the reaction HiPr-amd* → iPr-amd* + H* on Al-terminated NiAl(100) (HiPr-amd: N,N'-diisopropylacetamidine, iPr-amd: N,N'-diisopropylacetamidinate) was studied in r2SCAN+rVV10//rev-vdW-DF2 (remark: the same calculation in rev-vdW-DF2 missed its lab check), where its transition-state energy relative to the adsorbed reactant equals 1.16 eV and its transition-state energy relative to the gas-phase reactant equals -1.86 eV. Within rev-vdW-DF2, the reaction Rh(C2H4)2(Cp)* → Rh(C2H4)(Cp)* + C2H4* on Rh(111) precovered with 5.1 O per nm² (simulation cell of 1.57 nm² in the surface plane) (remark: this method missed its lab check on clean surfaces' barriers; only an estimate, as no saddle converged) is found to have a transition-state energy relative to the adsorbed reactant of 1.47 eV and a ΔEa,app (covered − clean), with gas-phase reference states of -0.02 eV. Within optB88-vdW//rev-vdW-DF2, the reaction Si2Cl6* → 2 SiCl3* on Co/Si-terminated CoSi(100) precovered with 1.3 iPr-amd per nm² (1.56 nm² cell, iPr-amd: N,N'-diisopropylacetamidinate) (remark: the same calculation in rev-vdW-DF2 missed its lab check on clean surfaces' barriers; only an estimate, as no saddle converged) is found to have a transition-state energy relative to the adsorbed reactant of 0.62 eV and a transition-state energy relative to the gas-phase reactant of -0.93 eV. the reaction CH3NCH2* → CH2NCH2* + H* on Al-terminated Ni2Al3(10-11) was studied in r2SCAN+rVV10//rev-vdW-DF2 (remark: the same calculation in rev-vdW-DF2 missed its lab check), where its transition-state energy relative to the adsorbed reactant equals 0.78 eV and its transition-state energy relative to the gas-phase reactant equals -1.90 eV. Within optB88-vdW//rev-vdW-DF2, the reaction Ti(CH3CH(CH3)O)2* → Ti(CH3CH(CH3)O)(CH3C(CH3)O)* + H* on Si/Ti-terminated Ti5Si3(0001) (remark: the same calculation in rev-vdW-DF2 missed its lab check; the program warned about an electronic state) is found to have a transition-state energy relative to the adsorbed reactant of 0.39 eV. Within r2SCAN+rVV10//rev-vdW-DF2, the reaction Ir(acac)3* → Ir(CH3C(O)CC(CH3)O)(acac)2* + H* on Ir(211) precovered with 2.2 Si per nm² (1.82 nm² cell, acac: acetylacetonate) (remark: the same calculation in rev-vdW-DF2 missed its lab check on clean surfaces' barriers; the barrier may be far too high, as the path may not begin at the reactant's lowest pose) is found to have a transition-state energy relative to the adsorbed reactant of 0.88 eV and a transition-state energy relative to the gas-phase reactant of -2.84 eV. Within rev-vdW-DF2, the reaction SiH3CH3* → CH3* + SiH3* on Ru/Si-terminated CsCl-type RuSi(110) precovered with 14.4 Si per nm² (0.97 nm² cell) (remark: this method missed its lab check on clean surfaces' barriers) is found to have a transition-state energy relative to the adsorbed reactant of 2.00 eV and a transition-state energy relative to the gas-phase reactant of 1.69 eV. Within optB88-vdW//rev-vdW-DF2, SiCl2N(C(CH3)(NCH3))(CH3)* → SiClN(C(CH3)(NCH3))(CH3)* + Cl* on the Co/Si-terminated CoSi2(110) surface (remark: the same calculation in rev-vdW-DF2 missed its lab check) is found to have a transition-state energy relative to the adsorbed reactant of 0.23 eV. the reaction AlH3(N(CH3)3)* → AlH2(N(CH3)3)* + H* on Mo(110) precovered with 8.0 Cl per nm² (simulation cell of 1.12 nm² in the surface plane) was studied in RPBE//rev-vdW-DF2 (remark: the layer rearranges into a higher form than its reference, and a lower one may exist; it may split as it lands; the barrier may be too high, as the path starts above the reactants' lowest state; the saddle has no imaginary mode on a rigid slab), where its transition-state energy relative to the adsorbed reactant equals 0.42 eV. the splitting of MoO(OH)Br2* into MoOBr2* and OH* on the Mo5Si3(110) surface with silicon as the outermost layer was studied in r2SCAN+rVV10//rev-vdW-DF2 (remark: the same calculation in rev-vdW-DF2 missed its lab check), where its transition-state energy relative to the adsorbed reactant equals 0.40 eV. Within RPBE//rev-vdW-DF2, Ni(CH2CHCH2)2* dissociation to Ni(CH2CHCH2)(CH2CHCH)* and H* on the Ni/Si-terminated NiSi(111) surface at a preadsorbed CH3 coverage of 5.2 nm⁻² (simulation cell of 1.16 nm² in the surface plane) (remark: the surface itself rearranges; the layer rearranges into a higher form than its reference, and a lower one may exist; the reactant is unbound in this method, so this means little) is found to have a transition-state energy relative to the adsorbed reactant of 3.12 eV. the reaction Cu(cyclo[CCHCHCHCH])* → Cu* + cyclo[CCHCHCHCH]* on Al/Cu-terminated η2-CuAl(001) (axes b < c < a) was studied in r2SCAN+rVV10//rev-vdW-DF2 (remark: the same calculation in rev-vdW-DF2 missed its lab check), where its transition-state energy relative to the adsorbed reactant equals 0.87 eV.